At the DFT-r2SCAN level, Mn_In at the In core of the 90° Shockley partial dislocation in indium phosphide (space group #216) (Burgers vector 1/6⟨112⟩, line along ⟨110⟩, glide plane (111), core structure: glide set, with the double-period reconstruction, one defect per 16.7 Å of line) (remark: this method missed its lab check in Si; includes the potential of a charged line, which depends on the cell) shows a binding energy to the dislocation (positive if they attract, Fermi level 0.54 eV above the valence band) of 0.54 eV and a binding energy to the dislocation (positive if they attract, Fermi level 1.03 eV above the valence band) of -0.24 eV.
At the HSE06 on r2SCAN geometries level, the C vacancy at the C core of the sessile vacancy-type Frank partial in silicon carbide (space group #186) (4H polytype, b = 1/4[0001], line direction ⟨11-20⟩, fault plane (0001), lowest-energy core found, one defect every 12.3 Å along the line) (remark: the same calculation in r2SCAN missed its lab check in Si; may include the metastable core's own relaxation) shows a binding energy to the dislocation (positive if they attract, Fermi level at mid-gap, charge 0 at the core and +2 in the bulk) of 4.37 eV, a binding energy to the dislocation (positive if they attract, charge +2) of 2.88 eV, a binding energy to the dislocation (positive if they attract, charge +1) of 3.88 eV and a binding energy to the dislocation (positive if they attract, charge 0) of 4.58 eV.
According to HSE06 on r2SCAN geometries, beryllium interstitial at the Lomer edge dislocation in silicon (space group #227) (Burgers vector 1/2⟨110⟩, line along ⟨110⟩, glide plane (001), core structure: 5/7 ring, one defect per 15.4 Å of line) (remark: the same calculation in r2SCAN missed its lab check; may be much too strong, as the cell's other dislocations add to the shear; the clean core has a lower form, which was corrected for; the crystal between the cell's cores is strongly sheared) has a binding energy to the dislocation (positive if they attract, Fermi level 0.23 eV above the valence band) of 0.63 eV and a binding energy to the dislocation (positive if they attract, Fermi level 0.93 eV above the valence band) of 1.26 eV.
At the dielectric-dependent r2SCAN hybrid on r2SCAN geometries level, interstitial Cu at the perfect screw dislocation in gallium arsenide (space group #216) (Burgers vector 1/2⟨110⟩, line along ⟨110⟩, core structure: glide set, reconstructed with a double period, one defect per 16.0 Å of line) (remark: the same calculation in r2SCAN missed its lab check in Si; the core shifts or is rebuilt, so it depends on the defects' spacing) shows a binding energy to the dislocation (positive if they attract, charge +1) of 1.00 eV.
At the dielectric-dependent r2SCAN hybrid on r2SCAN geometries level, F on an interstitial site at the Shockley partial with a 90° angle between Burgers vector and dislocation line in germanium (space group #227) (Burgers vector 1/6⟨112⟩, line along ⟨110⟩, glide plane (111), core structure: glide set, with the single-period reconstruction, one defect per 16.1 Å of line) (remark: the same calculation in r2SCAN missed its lab check in Si; the clean core has a lower form, which was corrected for; an electronic state is unsure) shows a binding energy to the dislocation (positive if they attract, charge -1) of 0.66 eV.